Simulation summary

r2SCAN+rVV10//rev-vdW-DF2 predicts that the reaction SiH2C(CH3)(NCH3)2* → Me-amd* + SiH2* on Ni/Si-terminated NiSi(010) (axes b < a < c) (Me-amd: N,N'-dimethylacetamidinate) (remark: not checked against measurements) has a Δ$_r$E for separately adsorbed species of -1.06 eV.
rev-vdW-DF2 gives an antiparallel bilayer of CdI2-type ZnBr2 on ZrS2 in AbC CbA stacking (stacking listed bottom to top, anions in uppercase, layers strained to a common in-plane lattice constant) (remark: not checked against measurements) a Δφ (electrostatic potential in vacuum, above minus below) of 121.1 mV.
HSE06 predicts that a C dangling bond (backed by three Si) near the interface of SiO2 on the polar faces of 4H-SiC (model 3) (0.8 Å into the 4H-SiC from interface 2, the C face, (000-1), of 4H-SiC against SiO2, total charge +1, reaction: C-H + H in a bond of the channel → bare C + H2) (remark: one path at one site in one model; the bonds that change differ from those named; this method missed its lab check) has an activation energy of the forward reaction of 2.45 eV, an activation energy for the reverse reaction, E$_a$,r of 0.23 eV and a reaction energy ΔE$_r$ (E$_{FS}$ − E$_{IS}$) of 2.22 eV.
r2SCAN + Landauer transport predicts that C (interstitial) at the C54-TiSi$_2$ (101) twin GB (solute loading 2.49 atoms nm⁻², a the shortest axis, c the longest) (remark: this method missed its lab check on pure metals' clean boundaries; may not be converged) has an added area-specific resistance vs. the undoped boundary of 0.436 fΩ m², an ASR (area-specific resistance) of 1.42 fΩ m², a mean electron reflectance of 47.7 % and a conductance per area from the Landauer formula of 0.3364 ×10¹⁵ S/m².
LDA predicts that bilayer MoSSe in AbA/AbA stacking with the S planes facing (bottom layer Se-Mo-S, top layer S-Mo-Se, read upward) (under a normal load of 1 GPa, stacking sequence read from the bottom, uppercase = anion) (remark: not checked against measurements) has a stacking energy (enthalpy) relative to AbA BcB of 118.38 meV per unit cell and an interlayer spacing d (between the facing atomic planes) of 3.463 Å.
r2SCAN + T-matrix predicts that a substitutional yttrium impurity at the boron site (YB) in zinc-blende boron monophosphide [F-43m, no. 216] (net charge +2, off-centre Y in the optimised geometry) (remark: not checked against measurements; rough, as its electronic state depends on the k-points; rough, as an atom is too loosely held to be harmonic; sensitive to a small gap between the defect's levels; its structure depends on the supercell's size) has a lowest resonance frequency in phonon scattering from the phase shifts, including broad resonances of 0.90 THz.
r²SCAN predicts that a substitutional carbon impurity at the oxygen site adjacent to an oxygen vacancy defect (CO–VO) in monoclinic hafnium(IV) oxide [P2$_1$/c, no. 14] (at O sites with 4 Hf neighbors (average 2.20 Å) and 3 Hf neighbors (average 2.08 Å), spin moment 0 μB in the +2 charge state and 1 μB in the +1 charge state, with the +1 charge state in a metastable structure) (remark: it has rearranged away from the named sites; one charge is never the lowest (negative U); this method missed its lab check) has a charge-state transition level (2+/+) referenced to the VBM of 3.63 eV and a charge-state transition level (2+/+) under the CBM of 0.96 eV.
r²SCAN predicts that an N vacancy with added O near the interface of Si3N4 on Si(001) (2.1 Å into the amorphous Si3N4 from interface 1) (remark: one site in one model; includes a wider rearrangement of the stack; the defect moves or rebonds away from this site; the same calculation in HSE06 missed its lab check) has a (+1/-1) charge transition level above the Si VBM of 0.19 eV.
r²SCAN predicts that an O atom (bonded to 4 In; 2.79 Å from the defect) at an O vacancy holding two H (charge 0; as two H on metals; the missing O was bonded to 4 In; nearest metals In at 2.1 Å, In at 2.2 Å, In at 2.5 Å, In at 2.5 Å and Ga at 3.6 Å) in amorphous oxide with a metal composition of In:Ga:Zn = 3:1:2 (remark: not checked against measurements; a learned potential made the glass; with the core hole its sign may differ) has an initial-state O 1s core-level binding energy shift relative to the O average in the defect-free film of 0.22 eV and an initial-state O 1s core-level binding energy shift relative to the same atom in the defect-free structure of 0.39 eV.
rev-vdW-DF2//r2SCAN+rVV10 gives GeO$_2$(110) (rutile, initially clean) + 2.8 HF(ads) per nm² (1.07 nm² surface cell) (remark: sensitive to the slab's thickness) a vacuum level shift relative to the unmodified surface, referenced to the electrostatic potential deep in the slab of -0.20 eV.
ωB97X-D3(BJ) predicts that the gas-phase abstraction WH2Cp2 + CF3 → WHCp2 + CHF3 has a 298 K reaction entropy at 1 bar of 5.4 J/(mol K) and a ZPE contribution to the enthalpy of reaction of 8.7 kJ mol⁻¹.
optB88-vdW//rev-vdW-DF2 predicts that an adlayer of acac on Al/Cu-terminated η2-CuAl(001) (axes b < c < a) (1.48 nm² cell, acac: acetylacetonate) (remark: not checked against measurements; may be far too high, as forms that rebuild the surface were set aside) has an adlayer energy of formation normalized per adsorbate, 4.7 adsorbates per nm², reference gases CH$_4$, H$_2$O and H$_2$ of 3.73 eV.
r²SCAN predicts that an O vacancy with one H 3.9 Å away (charge 0; as H on metal; the missing O was bonded to 2 Ga and 1 Zn; the metals nearest to the vacant site are Zn at 1.4 Å, Ga at 1.9 Å, Ga at 2.3 Å, Zn at 3.1 Å and Zn at 3.7 Å) in amorphous oxide with a metal composition of In:Ga:Zn = 1:3:2 (remark: not checked against measurements; a learned potential made the glass; this form is never the stable one in HSE06) has a standard deviation of the complete electron paramagnetic resonance line shape from hyperfine coupling to indium, gallium and hydrogen nuclei of 53.6 mT, a standard deviation of the full EPR spectrum due to In, Ga and H hyperfine splittings excluding the largest-contributing nucleus of 4.1 mT and a spin-density participation ratio normalised to a cell of about 170 atoms of 0.044.
r2SCAN on HSE06 geometries gives a substitutional manganese impurity at the gallium site (MnGa) in alpha-gallium mononitride (charge +1, spin 3/2, about Cs symmetry, nucleus: N with 1 Mn at 1.88 Å and 3 Ga at 2.00 to 2.01 Å, 1.88 Å from the atom with the most spin) a ¹⁴N nuclear quadrupole coupling constant of 1.12 MHz and a Voronoi atomic spin population ρ of -0.042 electrons.
HSE06 predicts that Ga replacing Si near the interface of Si$_3$N$_4$ on the polar GaN surfaces (5.0 Å into the amorphous Si3N4 from interface 2, the N face, (000-1), of GaN against Si3N4, at a site bonded to 4 N) (remark: one site in one model; this method missed its lab check) has an isotropic HFCC (14N) of the atom with the largest spin population, charge state 0 of 20.8 MHz.
HISS gives V_O–2H complex near the interface of a-HfO$_2$ on a-InGa$_3$Zn$_2$O$_8$ (a-InGa$_3$Zn$_2$O$_8$ side of interface 1, d = 0.7 Å) (remark: one site in one model; a metastable level in HSE06; the passivant doesn't stay bonded at the defect; the same calculation in HSE06 missed its lab check) a trap energy E$_T$ − E$_V$ for the +3/+2 transition, with respect to the a-InGa$_3$Zn$_2$O$_8$ valence band of 1.93 eV.
r2SCAN+rVV10 predicts that the reaction Ta(NMe2)5 → Ta(NMe2)4* + NMe2* (dissociative adsorption) on pristine α-quartz SiO$_2$(0001) reconstructed to close the surface with siloxane bridges (1.44 nm² supercell) has a saddle-point distance R(Ta···O) of the bond formed in the reaction of 2.13 Å, a saddle-point distance R(N···Si) of the bond formed in the reaction of 1.71 Å, a saddle-point distance R(Ta···N) of the bond broken in the reaction of 4.02 Å and a saddle-point distance R(O···Si) of the bond broken in the reaction of 2.33 Å.
r2SCAN+rVV10 gives W(NtBu)2(NMe2)2 adsorbed on 4H-SiC(0001), with one H on each top Si atom (undissociated, 0.64 molecules/nm²) (remark: not checked against measurements) an adsorption energy (negative if bound) of -0.63 eV.
PBEsol ΔSCF on r2SCAN+rVV10 geometries gives a surface Ir atom (bonded to 9 Ir, and to Br of the adsorbate; 1.2 Å below the adsorbate-free surface's top heavy atom; one of 4 alike) beside reacted SiBr4 (split into Br2Si (on Ir and O) and 2 × Br (on Ir)) on (2×2) phase of fcc-site O on Ir(111) at 1/4 ML coverage (surface concentration Γ = 0.98 nm⁻²) (remark: its lab check passed, but had no case like this; other products may be lower) an E$_B$(Ir 4f7/2) (E$_F$ = 0, calibrated to one experimental line) of 60.35 eV and an Ir 4f7/2 CLS relative to the substrate component of -0.46 eV.
r²SCAN gives V_O with 2 N substituting for 2 adjacent O, near the amorphous HfO$_2$/amorphous SiO$_2$ interface (a-HfO$_2$ side of interface 1, d = 1.2 Å) (remark: one site in one model; a nearby site is lower; a lower state of another sort isn't counted; the same calculation in HSE06 missed its lab check) a trap energy E$_T$ − E$_V$ for the 0/-1 transition, with respect to the a-HfO$_2$ valence band of 3.44 eV.
HSE06 on r2SCAN geometries predicts that substitutionally Al-doped w-CdS (P6₃mc), Al_Cd at 2.78% site fraction of the Cd sublattice, 5.5×10²⁰ cm⁻³ (neutral dopants in a periodic supercell, lattice constants fixed at the undoped r2SCAN+rVV10 values, without SOC) (remark: this method missed its lab check) has a computed energy gap change of the dopant-free host with an equal number of excess electrons in a homogeneous neutralizing background of -0.070 eV, an optical gap widening in a charged cell of the undoped host with as many extra electrons and a uniform positive background of 1.053 eV, an optical effective mass for the same electron doping modelled by a uniform neutralising background instead of dopants of 0.354 m_e and an unscreened plasma frequency of the undoped host with the same number of electrons in a jellium background of 1.47 eV.
r2SCAN+rVV10 predicts that polar orthorhombic (Pca21) ZrO2 with Y on 6.25% of the cation sites and W on 3.12% of the cation sites (stress-free, one quasi-random Zr29Y2WO64 cell) has an ECN(Y) of 6.7, a mean bond distance of Y to its bonded neighbours of 2.263 Å, an ECN(Zr) of 6.7, a mean bond distance of Zr to its bonded neighbours of 2.146 Å, an ECN(W) of 6.1 and a mean bond distance of W to its bonded neighbours of 1.965 Å.
r2SCAN on r2SCAN+rVV10 geometries gives the adsorbed product of the step O-H* + AlMe3 → O-AlMe2* + CH4 on hydroxylated rutile SnO2(110), with 4.7 terminal OH and 4.7 bridging OH per nm² (coverage 0.78 per nm²) (remark: the product may have lower forms) a change in vacuum level on adsorption (after minus before) of 0.18 eV.
r²SCAN gives an O atom (bonded to 4 Ga; 2.53 Å from the defect) at an O vacancy holding one H (charge -1; as H on metal; the missing O was bonded to 1 In, 2 Ga and 1 Zn; nearest metals In at 1.6 Å, Ga at 2.0 Å, Ga at 2.1 Å, Zn at 2.7 Å and Ga at 3.5 Å) in amorphous oxide with a metal composition of In:Ga:Zn = 2:3:1 (remark: such values missed their lab check; a learned potential made the glass; it may ionize in a larger cell; metals trap two of the electrons, and in HSE06 such forms are almost never as stable as charge +1) a nuclear quadrupole coupling constant C_Q of ¹⁷O of 3.90 MHz and an electric-field-gradient (EFG) asymmetry η of 0.49.